| crystal | case | theory | remark | result |
|---|---|---|---|---|
| gaseous PdCl2 | name: palladium dichloride | ωB97X-D3(BJ) | - | ZPE 0.053 eV |
| gaseous GaH2Me | name: dihydrido(methyl)gallium | ωB97X-D3(BJ) | - | ZPE 1.323 eV; harmonic wavenumber of the lowest-frequency vibration 20 cm^-1; ω_max (harmonic) 3159 cm^-1 |
| gaseous Ni(C2H4)(CO)2⁺ | doublet, cation of: dicarbonyl(ethylene)nickel | ωB97X-D3(BJ) | - | ZPE 1.862 eV |
| gaseous Sn(acac) | name: (acetylacetonato)tin | ωB97X-D3(BJ) | - | ZPE 3.067 eV |
| gaseous W(CO)4(NH3)⁻ | doublet, anion of: amminetetracarbonyltungsten | ωB97X-D3(BJ) | - | ZPE 1.904 eV |
| gaseous W(C6H6)(CO)2⁺ | doublet, cation of: (benzene)dicarbonyltungsten | ωB97X-D3(BJ) | - | ZPE 3.249 eV |
| gaseous Zn(NHMe)⁺ | singlet, cation of: (methylamido)zinc | ωB97X-D3(BJ) | a ground state's spin is unsure; the ion is at best metastable | ZPE 1.438 eV; harmonic wavenumber of the lowest-frequency vibration 190 cm^-1; ω_max (harmonic) 3483 cm^-1 |
| gaseous SiCl2(OH2)⁻ | doublet, in loosely held pieces, anion of: aquadichlorosilicon | ωB97X-D3(BJ) | - | ZPE 0.719 eV; harmonic wavenumber of the lowest-frequency vibration 29 cm^-1; ω_max (harmonic) 3833 cm^-1 |